Calculated properties

r2SCAN on HSE06 geometries run on monoclinic InGaZnO4 (indium gallium zinc oxide) (P2/m), Zn-Zn pair (Zn_Ga–Zn_Ga), Ga and Zn ordered in rows, charge -1, spin 1/2, about Cs symmetry, nucleus: O with 1 Ga at 1.88 Å and 2 Zn at 1.94 to 1.97 Å, 2.81 Å from the atom with the most spin, mean of 2 alike finished: quadrupole coupling eQVzz/h of ¹⁷O = 4.09 MHz, net spin on the atom (in its Voronoi cell) = 0.037 electrons